Calculated properties

hybrid DFT (HSE06) predicts that the (10-10) facet of trigonal Mg2Pd3Sn (P-3m1) (11.7 Å thick layer) (remark: doubtful: it includes the strain energy of another functional's geometry) has a surface energy γ of 1.14 J/m^2.
hybrid DFT (HSE06) predicts that the point defect O_i (q = 0) in monoclinic nickel(II) metavanadate (C2/c) (36-atom host supercell) has a maximum displacement of a host atom from its unrelaxed position of 0.434 Å.
HSE12s predicts that monoclinic CoS4Zr2 (Cm) has a net spin moment of 0.16 μB/atom.
GAM predicts that the point defect Mg_Au (q = 0) in tetragonal Au2InMg7 (I4/mmm) (50-atom host supercell) has a DOS within ~0.4 eV of EF of 0.362 states/eV per atom.
N12-SX gives delafossite AgInO2 (R-3m) a theoretical largest gap near EF of 1.676 eV and a theoretical energy of the lowest unoccupied state relative to the highest occupied state of 1.676 eV. When AgInO2 (R-3m) is measured, the band gap is 1.92 eV (α, delafossite).
DFT (r2SCAN) predicts that tetragonal As2BaCuMg (I-4m2) has an atomic volume of 23.1 A^3/atom.
TM predicts that the (110) facet of tetragonal HfIr3Sc2 (P4/mmm) (8.8 Å thick layer) (remark: doubtful) has a DOS within ~0.2 eV of EF of 0.720 states/eV per atom.
r2SCAN+SOC gives the (101) facet of tetragonal Ba8Ca (I4/mmm) (11.2 Å thick layer) a WF of 2.21 eV.
DFT (r2SCAN) predicts that Ga2Al3 (R-3m) has a heat of formation of 0.07 eV per atom.
r2SCAN+SOC predicts that the (110) facet of tetragonal cadmium difluoride (P4_2/mnm) (14.5 Å thick layer) has a VBM depth below vacuum of 8.39 eV. As measured, CdF2 (Fm-3m) has an ionisation energy of 11.7 eV (photoemission threshold, Ar-sputtered and annealed surface, UPS).
DFT (PBEsol) gives the point defect P_As (q = 0) (site 4 of 5) in triclinic Al3As5In4P2 (P1) (28-atom host supercell) a theoretical largest gap near EF of 0.696 eV and a theoretical energy of the lowest unoccupied state relative to the highest occupied state of 0.696 eV.
rev-vdW-DF2 predicts that a sheet of CdGeBr4 (C2/m) (1 layer) has a VBM depth below vacuum of 6.71 eV.
PET-OMat-S (machine-learned potential) gives the (10-10) facet of hexagonal PdSiZr (P-62m) (17.1 Å thick layer) a surface energy γ of 2.04 J/m^2.
DFT (r2SCAN) predicts that the point defect S_Cd (q = 0) (site 3 of 4) in monoclinic Cd4MgS6Zn (Pm) (24-atom host supercell) has a theoretical largest gap near EF of 1.284 eV and a theoretical energy of the lowest unoccupied state relative to the highest occupied state of 1.284 eV.
hybrid DFT (HSE06) predicts that rhombohedral Ga3N2P (R3) has an a-axis length of 5.904 Å and a c-axis lattice parameter of 16.77 Å.
DFT (PBEsol) predicts that tetragonal AlTi5Zn4 (P4/mmm) has an a-axis length of 2.799 Å, a c-axis lattice parameter of 19.15 Å, a volumetric mass density of 5.842 g/cm^3, an average nearest-neighbour interatomic distance of 2.749 Å and a shortest interatomic distance of 2.740 Å.
hybrid DFT (HSE06) gives the point defect Sn_Al (site 6 of 7) in monoclinic Al4Mo (Cm) (1 of 24 replaced) a DOS within ~0.4 eV of EF of 0.191 states/eV per atom.
PET-MAD-S 1.6 (machine-learned potential) gives B4AlSbP2As2 (Imm2) a heat of formation of -0.08 eV per atom.
MACE-MPA-0 (machine-learned potential) predicts that the point defect V_Zr (q = 0) in cubic AsRhZr (F-43m) (24-atom supercell, elemental reference states) has an E_f of 3.39 eV.
hybrid DFT (HSE06) predicts that tetragonal BaCl4Eu3H4 (I4mm) has a maximum site-projected spin moment of 6.868 μ_B and an excess enthalpy over a mechanical mixture of P4/nmm EuHCl and P4/nmm BaHCl of 12.88 meV per atom.
HSE06+D3(BJ) gives a 2D form of O3-cobalt(IV) oxide (layer count 1) a net spin moment of 0.33 μB/atom.
DFT (PBEsol) gives In substituting for Bi in Pd2BiO4 (P-1) (1 in 4) a DOS within ~0.4 eV of EF of 0.226 states/eV per atom.
hybrid DFT (HSE06) predicts that Mg2CdHgTe4 (P3m1) has an atomic volume of 34.6 A^3/atom.
DFT (PBEsol) predicts that the (11-20) facet of hexagonal CrMo2N4W (P-6m2) (7.0 Å thick layer) has a DOS within ~0.2 eV of EF of 0.578 states/eV per atom.